When the neutral nitrogen vacancy (V_N) in AlSiCN [#156] (N-rich) is calculated with r²SCAN, the energy of formation is 6.2 eV.
We ran HSE on a calcium–silicon defect pair (Ca_Y–Si_Y) in bixbyite yttrium(III) oxide and found that its metastable transition level ε(0/-1) measured from the VBM is 5.16 eV, its metastable transition level ε(0/-1) measured down from the CBM is 0.50 eV, its metastable transition level ε(-1/-2) measured from the VBM is 4.80 eV and its metastable transition level ε(-1/-2) measured down from the CBM is 0.86 eV.